Simulation summary

Crystal & Space group & System & Functional & Remark & Result \\
\hline
monoclinic MgPd$_2$Ag & C2/m, no. 12 & - & r²SCAN+D3(BJ) & - & N(E) within ~0.4 eV of E$_F$ 0.276 states/eV per atom \\
trigonal Ti$_3$W$_3$Al$_2$C$_4$ & P3m1, no. 156 & - & DFT-LDA & - & N(E) within ~0.4 eV of E$_F$ 0.388 states/eV per atom \\
Co2RuSi2 & Fmmm & - & r2SCAN meta-GGA & - & N(E) within ~0.4 eV of E$_F$ 1.093 states/eV per atom; largest normal-mode wavenumber at the simulation cell's Brillouin-zone center 544.4 cm^-1 \\
Mn4Zn3GaPb4 & Amm2 & - & DFT (PBEsol) & not the ground state & N(E) within ~0.4 eV of E$_F$ 0.580 states/eV per atom; near-E$_F$ spin polarization -24.57 %; G$_{VRH}$ 43.21 GPa; E$_{VRH}$ 107.7 GPa; largest atomic spin magnetic moment 2.434 Bohr magnetons; ν (Hill average) 0.246 \\
Mo2TiTe6 & R-3 & - & r²SCAN+rVV10 & doubtful: a missing or small moment may come from starting with too little spin, or none & N(E) within ~0.4 eV of E$_F$ 0.502 states/eV per atom \\
monoclinic YCl & C2/m, no. 12 & - & HSE12s & - & N(E) within ~0.4 eV of E$_F$ 1.017 states/eV per atom \\
Ti3CuRh2 & P4/mmm & - & LDA (VWN) & - & N(E) within ~0.4 eV of E$_F$ 1.172 states/eV per atom \\
orthorhombic Ga$_3$NSb$_2$ & F222, no. 22 & - & r2SCAN meta-GGA & - & N(E) within ~0.4 eV of E$_F$ 0.213 states/eV per atom \\
tetragonal HfPt$_2$Ni & P4/mmm, no. 123 & - & WC & - & N(E) within ~0.4 eV of E$_F$ 0.286 states/eV per atom \\
rhombohedral Y$_6$BiO$_{12}$ & R$\bar{3}$, no. 148 & -0.8% strain applied along the [0001] axis & r²SCAN+SOC & - & N(E) within ~0.4 eV of E$_F$ 0.574 states/eV per atom; strain energy 0.588 meV/atom; uniaxial stress (tension positive) -1.708 GPa \\
hexagonal Mo$_3$As$_2$P & P$\bar{6}$2c, no. 190 & - & DFT (PBEsol) & - & N(E) within ~0.4 eV of E$_F$ 0.436 states/eV per atom; G$_{VRH}$ 121.4 GPa; E$_{VRH}$ 306.1 GPa; largest normal-mode wavenumber at the simulation cell's Brillouin-zone center 368.9 cm^-1; enthalpy of mixing ΔH$_{mix}$ from the P$\bar{6}$m2 end members MoP and MoAs 19.55 meV/atom; ν (Hill average) 0.260 \\
monoclinic Zr$_{10}$AgAu & C2/m, no. 12 & - & DFT (PBEsol) & - & N(E) within ~0.4 eV of E$_F$ 1.296 states/eV per atom; G$_{VRH}$ 27.02 GPa; E$_{VRH}$ 74.67 GPa; ν (Hill average) 0.382; longitudinal wave velocity of the polycrystalline aggregate 4.197 km s⁻¹; polycrystalline transverse sound velocity 1.835 km s⁻¹ \\
hexagonal BaMg$_2$Ag$_3$ & P6/mmm, no. 191 & - & WC & - & N(E) within ~0.4 eV of E$_F$ 0.485 states/eV per atom; largest normal-mode wavenumber at the simulation cell's Brillouin-zone center 266.8 cm^-1 \\
orthorhombic IrW$_3$O$_8$ & Immm, no. 71 & - & TM & - & N(E) within ~0.4 eV of E$_F$ 0.478 states/eV per atom \\
In4Ga2N5As & P3m1 & - & HSE06 hybrid DFT & - & N(E) within ~0.4 eV of E$_F$ 0.092 states/eV per atom \\
orthorhombic Na$_2$Li & Cmcm, no. 63 & - & r2SCAN meta-GGA & - & N(E) within ~0.4 eV of E$_F$ 0.445 states/eV per atom; mixing enthalpy (reference states: Na and Li, both in space group P63/mmc) 37.80 meV/atom \\